First-principles data

We ran PET-OMat-S (machine-learned potential) on Mg2Sc2Mn (No. 139) and found that its K0 is 48 GPa. When Cs2MgCdP2 (No. 115) is calculated with PET-OMat-S (machine-learned potential), the K0 is 22 GPa. When GeGaBiSe (No. 156) (on the lattice of GeGaSbSe) is calculated with r2SCAN+D3(BJ), the K0 is 34 GPa. We ran MACE-MPA-0 (machine-learned potential) on HfPdAu6 (No. 12) (C2/m order with 83% unlike pairs) and found that its K0 is 147 GPa. We ran GFN1-xTB (tight binding) on Ga2Al2BP5 (No. 160) and found that its K0 is 81 GPa. When LuZrFeGe2 (No. 12) is calculated with MACE-MPA-0 (machine-learned potential), the K0 is 119 GPa. When Mg2ZrSiO6 (No. 146) is calculated with r2SCAN, the K0 is 209 GPa. We ran PET-OMat-S+D3(BJ) (machine-learned potential) on InAgSe2 (P-421m) (on the lattice of YAgSe2) and found that its K0 is 52 GPa. In the lab, unstrained InAgSe2 (chalcopyrite, I-42d) shows a bulk modulus of 42 GPa. When Y2ScAlO6 (No. 148) is calculated with PBEsol, the K0 is 155 GPa. We ran MACE-MPA-0 (machine-learned potential) on Ag2CuAsO4 (P1) and found that its K0 is 58 GPa. When Na3Ag3Bi2 (R-3m) is calculated with MACE-MPA-0 (machine-learned potential), the K0 is 25 GPa. When YPdGeSi (Cmcm) is calculated with PET-OMat-S (machine-learned potential), the K0 is 99 GPa. We ran MACE-MPA-0 (machine-learned potential) on SiGe8C (No. 160) and found that its K0 is 68 GPa. When CdCoF5 (Immm) is calculated with SevenNet-l3i5 (machine-learned potential), the K0 is 61 GPa. We ran SevenNet-0 (machine-learned potential) on BaZn3Si (No. 129) (remark: doubtful: it relaxed to a cell whose proportions differ from the given one's by over 8%) and found that its K0 is 40 GPa. When Na3N (No. 221) is calculated with PBEsol, the K0 is 23 GPa.